{"compound": "Ag₈Al", "space_group": "I4/mmm", "method": "EAM (force field)", "C44 [GPa]": 44.56, "ν_VRH": 0.364, "longitudinal wave velocity of the polycrystalline aggregate [km/s]": 3.802, "polycrystalline shear wave velocity [km/s]": 1.757, "θD from elastic constants [K]": 229.2}
{"compound": "TiCoIrAl", "space_group": "P4222", "method": "MACE-MPA-0 (machine-learned potential)", "C44 [GPa]": 108.7, "ν_VRH": 0.352, "longitudinal wave velocity of the polycrystalline aggregate [km/s]": 5.386, "polycrystalline shear wave velocity [km/s]": 2.576, "θD from elastic constants [K]": 361.3}